Computed values

- Pca2₁ HfO2 with 6.25% Ti on the cation sites, (111) film at +1% biaxial strain, one quasi-random Hf30Ti2O64 cell: r²SCAN+rVV10 cell volume normalised by the number of cation sites 33.21 Å^3, avg. polar displacement of anions vs. ideal fluorite lattice sites 0.269 angstrom, mean of the two in-plane normal stresses (positive in tension) 3.2 GPa
- amorphous Si40O40N18C10H14 cell representing SiOCN with 11 at.% H, reaction Si-O + H2O → Si-OH + H-O of one molecule with one Si-O bond, at one 1.66 Å bond picked as typical, with the attacked Si bonded to 2 O, 1 N and 1 C, and the leaving O to 2 Si at an angle of 120° to the bond: PBE0-D3(BJ) on r²SCAN+rVV10 geometries (remark: the glass is a bond-switching model; the attacked bond doesn't fully break) calculated transition-state band gap at Γ 6.16 eV, calculated Γ-point electronic gap of the cell in the reaction's final state 6.15 eV